Calculated properties

According to r²SCAN, Sn2Cu2Th (No. 129) has a crystallographic density Dx of 9.54 g/cm³, a cohesive energy of 4.42 eV atom⁻¹ and a total density of states (TDOS) at EF of 0.22 per eV per atom.